DFT-PBEsol gives Mn on Si's site in CoSi (P213) (remark: not checked against measurements) a defect formation energy relative to the lowest-energy Mn site at the Co-rich limit where a native defect becomes spontaneous of 0.00 eV, a defect formation energy relative to the lowest-energy Mn site at the Si-rich limit where a native defect becomes spontaneous of 3.05 eV and a formation energy relative to the most stable Mn site, at the midpoint of the chemical potential range of 1.01 eV.
RPBE predicts that Mn on Ti's site in TiSi2 (Fddd) (with a the shortest axis and c the longest) (remark: not checked against measurements; it's magnetic in only some functionals) has a defect formation energy relative to the lowest-energy Mn site at the Ti-rich limit where a native defect becomes spontaneous of 0.60 eV, a defect formation energy relative to the lowest-energy Mn site at the Si-rich limit where a native defect becomes spontaneous of 0.00 eV and a formation energy relative to the most stable Mn site, at the midpoint of the chemical potential range of 0.00 eV.